Within DD-PBE0 on HSE06 geometries, zirconium-site germanium adjacent to oxygen-site chlorine in monoclinic zirconium oxide [P21/c, monoclinic] (defect charge 0, S = 1/2, O position (3 × Zr, d_avg = 2.09 Å), ~C1 point symmetry) (remark: this charge is never the stable one) is found to have a combined contribution of all chlorine atoms to the net spin magnetisation of 0.09 electrons, a combined contribution of all germanium atoms to the net spin magnetisation of 0.43 electrons, a combined contribution of all oxygen atoms to the net spin magnetisation of 0.39 electrons and a combined contribution of all zirconium atoms to the net spin magnetisation of 0.08 electrons.

Gallium-site zinc adjacent to oxygen-site chlorine in beta-gallia (+1 charge state, total spin 1/2, 4-coordinate Ga site (average Ga–O distance 1.84 Å) and 3-coordinate O site (average O–Ga distance 1.91 Å), approximate point group C1) was studied in PBEsol on HSE06 geometries, where its combined contribution of all chlorine atoms to the net spin magnetisation equals 0.01 electrons, its combined contribution of all gallium atoms to the net spin magnetisation equals -0.01 electrons, its combined contribution of all oxygen atoms to the net spin magnetisation equals 1.00 electrons and its combined contribution of all zinc atoms to the net spin magnetisation equals 0.01 electrons.